Computed values

## Co$_{2}$TaB$_{2}$ (space group I4/mmm, No. 139)
r2SCAN results
remark: metallic, and in good metals electrons carry most of the heat
bulk over shear modulus: 1.56
longitudinal sound speed: 7.22 km/s
transverse sound speed: 4.24 km/s
mean sound speed: 4.70 km/s
Debye temperature: 662 K
minimum lattice thermal conductivity: 2.0 W/(m K)

## SnScSr (space group P4/nmm, No. 129)
r2SCAN results
remark: metallic, and in good metals electrons carry most of the heat
bulk over shear modulus: 1.46
longitudinal sound speed: 4.25 km/s
transverse sound speed: 2.54 km/s
mean sound speed: 2.81 km/s
Debye temperature: 265 K
minimum lattice thermal conductivity: 0.52 W/(m K)